Simulation summary

gas-phase protolysis Ni(CH2CHCH2)Cp + HI → NiCpI + CH3CHCH2 | ωB97M-V//ωB97X-D3(BJ) (remark: this method missed its lab check on transition metals' reaction enthalpies) | enthalpy of reaction at 298 K -94.1 kJ mol⁻¹ | Gibbs free energy change for the reaction at 100 °C and 1 bar -110.3 kJ mol⁻¹ | Gibbs free energy change for the reaction at 200 °C and 1 bar -114.1 kJ mol⁻¹ | Gibbs free energy change for the reaction at 300 °C and 1 bar -117.6 kJ mol⁻¹ | Gibbs free energy change for the reaction at 400 °C and 1 bar -120.9 kJ mol⁻¹
B19 MgCd, r2SCAN-optimized geometry with lattice parameters b < a < c | r²SCAN + spin-orbit coupling + Boltzmann transport with a constant relaxation time (remark: the same calculation in r2SCAN missed its lab check on Hall coefficients for a constant mean free path) | ordinary RH at 295 K (H ∥ a, low-field limit, negative if electron-like) 0.344 ×10⁻¹⁰ m³/C | low-field ordinary Hall constant at 295 K for a field applied along the b direction (positive if hole-like) 0.880 ×10⁻¹⁰ m³/C | ordinary Hall resistivity per unit field ρH/B at 295 K for weak B along c (negative for electron-like conduction) 1.94 ×10⁻¹⁰ m³/C | orientation-averaged normal Hall coefficient at 295 K (low field, negative for n-type conduction) 1.06 ×10⁻¹⁰ m³/C
gaseous GaMe2Ph, name: dimethyl(phenyl)gallium | ωB97X-D3(BJ) | Hirshfeld charge on Ga 0.51 e | sum of Hirshfeld atomic charges within each CH3 ligand -0.17 e | Hirshfeld charge on the phenyl ligand -0.18 e
gas-phase dissociation AlH2(OtBu)⁺ → AlH(OtBu)⁺ (rearranged) + H | ωB97M-V//ωB97X-D3(BJ) (remark: not checked against measurements) | dissociation energy at 0 K 0.82 eV
amorphous oxide of In and Zn in the atomic ratio 1:3, O atom (of a hydroxyl; neighbours Zn at 1.96 Å (which has 4 O), In at 2.13 Å (6 O); H at 0.966 Å; 0.97 Å from the defect) at interstitial H (charge -1; as a hydroxyl; nearest metals Zn at 2.4 Å, In at 2.5 Å, Zn at 2.6 Å, In at 2.6 Å and Zn at 2.8 Å) | HSE06 ΔSCF on r²SCAN geometries (remark: a learned potential made the glass; metals trap two of the electrons, and in HSE06 such forms are almost never as stable as charge +1; includes a lasting rearrangement of the glass; without the cell's charged background, about 0.2 eV higher per unit of positive charge) | oxygen 1s core-level binding energy minus its mean value in the film without defects 1.29 eV
the gas-phase dissociation GaMe3(OH2) → GaMe3 + H2O | CCSD(T)//ωB97X-D3(BJ) (remark: not checked against measurements) | dissociation energy at 0 K 0.39 eV
amorphous oxide of Ga and Zn in the atomic ratio 1:5, O atom (bonded to 4 Zn; 2.92 Å from the defect) at an O vacancy holding one H (charge -1; as H on metal; the missing O was bonded to 4 Zn; nearest metals Zn at 1.4 Å, Zn at 1.6 Å, Zn at 1.8 Å, Zn at 2.2 Å and Zn at 3.6 Å) | LAK on r²SCAN geometries (remark: such values missed their lab check; a learned potential made the glass; metals trap two of the electrons, and in HSE06 such forms are almost never as stable as charge +1) | nuclear quadrupole coupling constant C_Q of ¹⁷O -1.73 MHz
H interstitial in low-density amorphous InGaZnO4 (5.53 g/cm³), simulation cell of 168 atoms, sample ID 8 | HSE06 + transition-state theory with r²SCAN prefactors (remark: a learned potential made the glass; the activation energy is too high, to judge by measurements) | log10 of the effective defect diffusivity in cm²/s at 100 °C, Fermi level at the conduction band minimum, including trapping at charge -1 -19.9 | log10 of the effective defect diffusivity in cm²/s at 200 °C, Fermi level at the conduction band minimum, including trapping at charge -1 -15.9 | log10 of the effective defect diffusivity in cm²/s at 300 °C, Fermi level at the conduction band minimum, including trapping at charge -1 -13.2 | log10 of the effective defect diffusivity in cm²/s at 400 °C, Fermi level at the conduction band minimum, including trapping at charge -1 -11.4
gas-phase dissociation TiCpH2 → TiH2 + Cp | CCSD(T)//ωB97X-D3(BJ) (remark: not checked against measurements) | dissociation energy at 0 K 4.43 eV
amorphous In-Zn oxide (In:Zn = 1:1), O atom (bonded to 4 In; 3.59 Å from the defect) at interstitial H (charge -1; as H on metal; nearest metals Zn at 1.7 Å, In at 1.8 Å, Zn at 2.7 Å, Zn at 2.8 Å and Zn at 2.8 Å) | LAK on r²SCAN geometries (remark: such values missed their lab check; a learned potential made the glass; usually not the lowest form at this charge) | nuclear quadrupole coupling constant C_Q of ¹⁷O 2.49 MHz
C2/m β-Ga2O3 with 1.67% Ge substitution on the Ga sublattice (6.3×10²⁰ dopants/cm³), periodic supercell, dopant charge state q = 0, site next to 4 O, undoped r2SCAN cell parameters, site point group m, SOC not included | LAK on r²SCAN geometries (remark: the same calculation in HSE06 missed its lab check; another form is close in energy, and other methods may prefer it) | height of the Fermi level above the valence band top 4.012 eV | blue shift of the absorption edge 0.776 eV | electron optical effective mass 0.394 mₑ | bare plasma energy 1.49 eV
zinc blende AlN doped with 33.3% Ga on the cation sites, zero stress, one Al32Ga16N48 special quasirandom structure (SQS) | DFT-r2SCAN | cell parameter a 4.413 Å
VAl3 (I4/mmm), (103) surface, outer planes as cut: Al/Al/V/Al at depths of 0.0/0.6/1.1/1.7 Å, axes: 3.8 × 3.8 × 8.3 Å | rev-vdW-DF2 (remark: not checked against measurements) | γ_surf (at mid-range chemical potentials) 2.06 J m-2 | γ_surf (Al-poor limit) 2.12 J m-2 | γ_surf (Al-rich limit) 2.01 J m-2
interstitial oxygen in the asymmetric Σ75 52.2° grain boundary (3 -4 0)/(2 -11 10) of body-centred cubic molybdenum, number 119 of 142 candidate sites, most stable first, ranked by a machine-learned force field, solute areal density 0.67 nm⁻² | DFT-r2SCAN (remark: not checked against measurements) | segregation energy relative to the most stable bulk Mo site (negative = bound) -0.77 eV
osmium (P6_3/mmc, no. 194), freestanding (11-20) thin film (t = 0.69 nm), 5-layer slab | DFT-r2SCAN | relaxed interlayer distance between layers 1 and 2 from the top 1.225 Å | relaxed interlayer distance between layers 2 and 3 from the top 1.380 Å | relaxed interlayer distance between layers 3 and 4 from the top 1.380 Å
amorphous In-Ga-Zn oxide (In:Ga:Zn = 2:1:2), O atom (bonded to 1 In and 2 Zn; 3.34 Å from the defect) at an O vacancy (charge 0; the missing O was bonded to 1 In, 1 Ga and 1 Zn; nearest metals Ga at 1.5 Å, Zn at 1.6 Å, In at 2.2 Å, Zn at 3.3 Å and Zn at 3.4 Å) | HSE06 on r²SCAN geometries (remark: such values missed their lab check; a learned potential made the glass) | nuclear quadrupole coupling constant C_Q of ¹⁷O 3.60 MHz
trinickel silicide (Pm-3m, no. 221), point defect Ni_{i}, near-⟨100⟩ Ni-Ni split interstitial on the Ni site | DFT-r2SCAN | relaxation volume in a 128-site supercell 18.9 Å3 | Bader charge on the interstitial Ni atom -0.74 e | magnetic moment of the interstitial Ni atom 0.21 μB
AlCl_ads on rhodium (211) | detailed balance with unit sticking on rev-vdW-DF2 (remark: this method missed its lab check on binding energies) | log10 k_des (s⁻¹) at 200 °C -26.5 | log10 k_des (s⁻¹) at 300 °C -19.1 | log10 k_des (s⁻¹) at 400 °C -14.0
dissociation step MoO(HCl)NCl3(ad) → MoONCl3(ad) + HCl(ad) on β-Mo2N(001) with mixed Mo/N termination | harmonic transition-state theory on optB88-vdW//rev-vdW-DF2 (remark: the same calculation in rev-vdW-DF2 missed its lab check on barriers; only an estimate, as no saddle converged) | log10 k_fwd (s⁻¹) at 200 °C 10.2 | log10 k_fwd (s⁻¹) at 300 °C 10.7 | log10 k_fwd (s⁻¹) at 400 °C 11.0
the reaction Al(CH3)2* + RuCl4* → Al(CH3)2Cl* + RuCl3* on Al-terminated RuAl(100) | optB88-vdW//rev-vdW-DF2 (remark: this method puts whole depositions too far uphill; a bond is so stretched that an adsorbate may be little more than its pieces) | reaction energy relative to isolated adsorbed species, without coadsorbate interactions -0.80 eV
a-Ta2O5 with an OH site density of 4.7 sites/nm², reaction Ru(tmm)(CO)3 → Ru(tmm)(CO)2* + CO (Ru(tmm)(CO)3 = tricarbonyl(trimethylenemethane)ruthenium) at a full inhibitor layer of bis(dimethylamino)dimethylsilane (bound by SiMe2(NMe2)2 + H* → SiC4H12N* + C2H7N; 3.1 per nm²), less one molecule per cell,, 10 Pa gas pressure, 1.27 nm² cell | transition-state theory on optB88-vdW//r²SCAN+rVV10 (remark: not checked against measurements; one patch of a glass that a learned potential made; other bonds change too; the slab has a lower form; with estimated vibrations) | log10[k(250 °C)/s⁻¹] for the adsorbed precursor state reacting -3.4
gas-phase reaction Co(MeCp)(chd) → Co(MeCp) + chd, chd: 1,3-cyclohexadiene | r²SCAN-D4//PBE0-D3(BJ) (remark: not checked against measurements) | bond dissociation enthalpy at 298 K 320.8 kJ mol⁻¹
a 2-atom Mo cluster on monolayer 1T-SnS2, unreacted with the surface | HSE06+D3(BJ)//r²SCAN+rVV10 (remark: the same calculation in r2SCAN+rVV10 missed its lab check; rests on an intact structure that is metastable against reacting with the surface; the flat form isn't level) | energy of the heaped or upright form less the flat-lying form 0.45 eV
Mg5Hg3 (P6_3/mcm, no. 193), geometry optimized at the r²SCAN level | LAK | specific Sharvin conductance, (0001) plane 0.464 ×10¹⁵ S/m² | specific Sharvin conductance, (10-10) plane 0.416 ×10¹⁵ S/m² | specific Sharvin conductance, (11-20) plane 0.417 ×10¹⁵ S/m² | specific Sharvin conductance, (10-11) plane 0.458 ×10¹⁵ S/m²
gaseous Mo(CH3O)(OH)Br2 | PBE0-D3(BJ)//ωB97X-D3(BJ) (remark: the singlet is spin-contaminated, so the true gap may be twice this) | ES − ET 34.8 kJ mol⁻¹
oxygen vacancy with incorporated hydrogen near the interface between amorphous Al2O3 and the amorphous In3GaZn2O8 beneath it, at a depth of 0.4 Å in amorphous Al2O3 from interface 2 | DFT-HSE06 (remark: one site in one model; a nearby site is lower; a lower state of another sort isn't counted; includes a wider rearrangement of the stack; a lower structure may be missing; not checked against measurements) | detachment energy of hydrogen as a free atom when the Fermi level lies at the conduction band edge of amorphous In3GaZn2O8 2.32 eV
acid ionization [NbO(C3H2O4)(OH)(H2O)2](aq) ⇌ H⁺(aq) + [NbO(C3H2O4)(OH)2(H2O)]⁻(aq), ligand, in any protonation state: malonate | PBE0-D3(BJ)/SMD//B3LYP-D4 with 12 explicit outer waters (remark: the same calculation in ωB97M-V/SMD missed its lab check; the method's mean absolute error on like measurements is 2.2 log units) | acidity constant pK_a at 25 °C 1.1
thermal ALD sequence of Sc[MeC(NMe)2]3 and then Al(C2H5)3 for Al3Sc growth on (111)-oriented, Al/Sc-terminated Al3Sc, doses: 10 Pa for 2 s then 100 Pa for 10 s, with 5 s purges, Me-amd: N,N'-dimethylacetamidinate | a mean-field microkinetic model on RPBE//rev-vdW-DF2 (worse than guessing on published processes) (remark: this model missed its lab check; the precursor already loosens a ligand as it lands; the model has no sink for the precursor's carbon, so any that stays limits growth; no growth of Al3Sc; that may be false, as this functional puts deposition too far uphill) | net growth per cycle of aluminum at a deposition temperature of 100 °C 0.00 atoms/nm² | net growth per cycle of scandium at a deposition temperature of 100 °C 0.00 atoms/nm² | net growth per cycle of aluminum at a deposition temperature of 200 °C 0.00 atoms/nm² | net growth per cycle of scandium at a deposition temperature of 200 °C 0.00 atoms/nm²
gaseous TaH3, name: tantalum trihydride | ωB97X-D3(BJ) | harmonic vibrational wavenumber (mode 1 of 6, in increasing order) 144 cm⁻¹ | harmonic vibrational wavenumber (mode 2 of 6, in increasing order) 671 cm⁻¹ | harmonic vibrational wavenumber (mode 3 of 6, in increasing order) 714 cm⁻¹ | harmonic vibrational wavenumber (mode 4 of 6, in increasing order) 1790 cm⁻¹ | harmonic vibrational wavenumber (mode 5 of 6, in increasing order) 1806 cm⁻¹ | harmonic vibrational wavenumber (mode 6 of 6, in increasing order) 1850 cm⁻¹
isolated neutral Zr–Lu atom pair, lowest-lying state found, taken as positive with the positive pole at Lu | scalar-relativistic r²SCAN | dipole moment μ at an interatomic distance of 0.8 Å -1.22 D | dipole moment μ at an interatomic distance of 0.9 Å -0.26 D | dipole moment μ at an interatomic distance of 1 Å -0.07 D | dipole moment μ at an interatomic distance of 1.1 Å -0.27 D | dipole moment μ at an interatomic distance of 1.2 Å -0.42 D | dipole moment μ at an interatomic distance of 1.3 Å -0.34 D
reaction Cu(acac)2* → Cu(acac)* + acac* on Al-terminated θ-CuAl2(001) precovered with 21.9 Cu per nm², 1.83 nm² cell, acac: acetylacetonate | r²SCAN+rVV10//rev-vdW-DF2 (remark: the same calculation in rev-vdW-DF2 missed its lab check on clean surfaces' barriers; the barrier may be far too high, as the path may not begin at the reactant's lowest pose; the surface itself rearranges; counts from the reactant's rearranged layer; the layer is metastable) | transition-state energy relative to the gas-phase reactant -3.65 eV
aqueous cleavage of the Si-O bond of C6H18O3Si3 (SMILES C[Si]1(C)O[Si](C)(C)[O:2][Si:1](C)(C)O1, between its mapped atoms) by water, pure water, 3 explicit water molecules added, direct reaction, no adduct formed | PBE0-D3(BJ)/SMD//B3LYP-D4 (remark: this method missed its lab check; the change with temperature is unreliable) | log10 k (Eyring, per bond, k in s⁻¹, 80 °C, pure water) -9.5 | log10 k (Eyring, per bond, k in s⁻¹, 160 °C, pure water) -7.2